First-principles data

barium strontium molybdenum oxide (BaSrMo₂O₈) (Pm, no. 6) by r²SCAN+rVV10 (remark: doubtful: it includes the strain energy of another functional's geometry) → formation energy -2.74 eV per atom
MgZn2O3 (Cc) by WC → formation energy -1.94 eV per atom